First-principles data

DD-PBE0 on HSE06 geometries predicts that a Mn-on-Ga substitution (Mn_Ga) in wurtzite GaN (charge -1, spin 5/2, about C3v symmetry, nucleus: Ga with 4 N at 1.91 to 1.97 Å, 3.18 Å from the atom with the most spin, mean of 3 alike) (remark: the isotropic part lacks core polarization) has an isotropic ⁶⁹Ga hyperfine coupling a of 8.09 MHz and an axial ⁶⁹Ga hyperfine coupling b (A∥ = a + 2b) of 0.60 MHz.